| Crystal | Space group | System | Functional | Remark | Energy of the true interstitial relative to the lowest-energy configuration, in which it occupies a host site [eV] |
|---|---|---|---|---|---|
| MoP | P-6m2, #187 | interstitial tungsten (W_{i}) diffusion | optB86b-vdW on r2SCAN geometries | not checked against measurements | 0.22 |
| NV | P-6m2, #187 | interstitial molybdenum (Mo_{i}) diffusion | PBEsol on r2SCAN geometries | not checked against measurements | 1.71 |